compound; symmetry; system; theory; remark; result
gaseous IrCp(N2); -; name: (cyclopentadienyl)(dinitrogen)iridium; PBE0-D3(BJ)//ωB97X-D3(BJ); not checked against measurements; "vertical ionization potential 6.85 eV; adiabatic ionization potential 6.70 eV; vertical EA 0.96 eV; adiabatic electron affinity 1.25 eV; vertical detachment energy of the anion 1.32 eV"
hexagonal rhodium monoboride; -; -; r²SCAN + Boltzmann transport with electron-phonon scattering; this method missed its lab check on Hall coefficients for a constant mean free path; "ordinary low-field Hall coefficient RH for B ∥ a at 295 K (negative for electrons) 4.40 ×10⁻¹⁰ m³/C; ordinary Hall resistivity per unit field ρH/B at 295 K for weak B along c (negative for electron-like conduction) -0.076 ×10⁻¹⁰ m³/C; orientation-averaged normal Hall coefficient at 295 K (low field, negative for n-type conduction) 2.91 ×10⁻¹⁰ m³/C; phonon-limited μH at 295 K (from directional averages) 40 cm² V⁻¹ s⁻¹"
Rh(acac)3* → Rh(acac)2* + acac* on Si-precovered Rh(111) (10.2 Si/nm²); -; 1.57 nm² cell, acac: acetylacetonate; harmonic transition-state theory on RPBE//rev-vdW-DF2; "the saddle is mainly another motion than the bond's breaking; may be too fast, as any rise to the separated fragments isn't counted"; log10 of the reactive sticking probability at 300 °C -14.1
intergranular diffusion of Ni along the Σ5 (310)[001] symmetrical tilt boundary in fcc Cu; -; -; r2SCAN; this method missed its lab check; "energy of substitutional Ni above the most favourable Ni configuration there 0.00 eV; relative energy of the substitutional Ni–vacancy pair on Cu sites, referenced to the most stable Ni state there 0.69 eV; relative energy of the Ni interstitial or interstitialcy, referenced to the most stable Ni state there 0.30 eV"
gas-phase reaction Zr(NMe2)3(NEt2) → Zr(NHEt)(NMe2)3 + C2H4; -; -; CCSD(T)//PBE0-D3(BJ); not checked against measurements; reaction enthalpy at 298 K 81.4 kJ/mol
HF attack on the [BF2(OH)-OH]⁻ ion in water with cleavage of its B-O bond; -; explicit solvation by 3 extra waters, 1 molar etchant, dissociative channel; ωB97M-V/SMD//B3LYP-D4; this method missed its lab check; "ΔE_elec of the reactant complex vs. separated reactants -39.4 kJ/mol; electronic energy of the intermediate relative to the separated reactants (with the bond broken and nothing in its place) 8.3 kJ/mol; electronic energy of the post-reaction complex with respect to the separated reactants -66.2 kJ/mol"
indium gallium zinc oxide (ZnInGaO4); R3m; Re at the Ga position; r2SCAN; the spin is unsure; "local magnetic moment on the Re atom in charge state +2, within its PAW sphere 1.55 μ_B; local magnetic moment on the Re atom in charge state +1, within its PAW sphere 2.33 μ_B; local magnetic moment on the Re atom in charge state 0, within its PAW sphere 3.06 μ_B"
AlCl3 on beta-Si3N4 (10-10) having 4.5 NH2/nm² plus 4.5 NH/nm²; -; adsorbed as the whole molecule, 0.76 per square nanometre; rev-vdW-DF2//r²SCAN+rVV10; not checked against measurements; Ead referenced to 0.5 Al2Cl6 -1.85 eV
an isolated pair of neutral Be and I atoms; -; lowest electronic state found, relative to the separate atoms; scalar-relativistic MP2; not checked against measurements; "pair potential V(r) at r = 0.125 Å 9673.0 eV; pair potential V(r) at r = 0.15 Å 7066.8 eV; pair potential V(r) at r = 0.2 Å 4173.3 eV; pair potential V(r) at r = 0.25 Å 2632.2 eV; pair potential V(r) at r = 0.35 Å 1206.2 eV; pair potential V(r) at r = 0.4 Å 872.4 eV"
amorphous In-Ga-Zn-O (In:Ga:Zn = 1:1:2); -; "O atom (bonded to 2 In, 1 Ga and 1 Zn; 2.99 Å from the defect) at an O vacancy holding one H (charge -1; as H on metal; the missing O was bonded to 1 In, 1 Ga and 2 Zn; nearest metals In at 1.7 Å, In at 2.1 Å, Zn at 2.2 Å, Ga at 2.7 Å and Zn at 3.2 Å)"; r2SCAN; "such values missed their lab check; a learned potential made the glass; metals trap two of the electrons, and in HSE06 such forms are almost never as stable as charge +1; includes a lasting rearrangement of the glass"; "nuclear quadrupole coupling constant C_Q of ¹⁷O -2.73 MHz; quadrupolar asymmetry 0.52"
bare, unpassivated (110) NiAl; -; "surface Al atom (bonded to 6 Ni and 4 Al, and to Cl of the adsorbate; 0.1 Å above the adsorbate-free surface's top heavy atom; one of 2 alike) beside intact adsorbed BCl3, surface concentration Γ = 1.08 nm⁻²"; r²SCAN ΔSCF on r²SCAN+rVV10 geometries; "its lab check passed, but had no case like this; its calibration, in a metal, may not carry over"; Al 2p3/2 XPS peak position on a Fermi-referenced binding-energy scale calibrated with one measured line 72.90 eV
α-quartz silicon dioxide; -; Sc at the Si position, spin state with total moment 2 μB for defect charge +1 and 1 μB for defect charge 0, metastable form of the defect at charge +1; r2SCAN; "the same atoms are lower as another defect; one charge would lose its carrier to a band; from an extrapolated curve; such barriers missed their lab check, and real ones can be far lower"; non-radiative hole-capture barrier by Marcus theory, starting from charge state 0 0.19 eV
cyclo[CH(SiI3)CHCHCHCH]* -> cyclo[CH(SiI2)CHCHCHCH]* + I* on Si-terminated NbSi2(10-12); -; -; harmonic transition-state theory on rev-vdW-DF2; "this method missed its lab check on barriers; the surface itself rearranges; the barrier may be too low, as DFT didn't follow the whole path"; "log10 of the forward rate constant in s⁻¹ at 200 °C 7.2; log10 of the forward rate constant in s⁻¹ at 300 °C 8.2; log10 of the forward rate constant in s⁻¹ at 400 °C 9.0; log10 of the reactive sticking probability at 300 °C 0.0"
single Cs atom on freestanding 1H-MoSe2 monolayer with one Se vacancy in the top Se layer; -; at the first-order saddle point of the penetration path; r²SCAN+rVV10; -; sheet distortion energy (E_dist) 6.92 eV
aqueous reaction of OH⁻ and N(CH3)4⁺ with Si(OH)3-NHSiH3 (a model cluster for Si3N4) that breaks the Si–N bond; -; with 3 extra water molecules treated explicitly, 1 mol L⁻¹ preassembled etchant, via an associative pathway; ωB97M-V/SMD//B3LYP-D4; this method missed its lab check; "ΔE_elec of the reactant complex vs. separated reactants -85.5 kJ/mol; electronic energy of TS1 (Si–O bond formation) relative to the isolated reactants -41.6 kJ/mol; electronic energy of intermediate 1 (adduct) referenced to the infinitely separated reactants -82.1 kJ/mol; TS2 electronic energy (H transfer, vs. free reactants) -35.7 kJ/mol; INT2 (adduct) electronic energy relative to infinitely separated reactants -49.1 kJ/mol; electronic energy change from the separated reactants to the third transition state, in which the Si–N bond is cleaved and H is transferred -45.0 kJ/mol"
gas-phase reaction Zn(nPr)2 → ZnH(nPr) + propene; -; -; transition-state theory on ωB97M(2)//PBE0-D3(BJ); not checked against measurements; "log10 k∞ (s⁻¹) at 200 °C -7.0; log10 k∞ (s⁻¹) at 300 °C -3.4; log10 k∞ (s⁻¹) at 400 °C -0.9"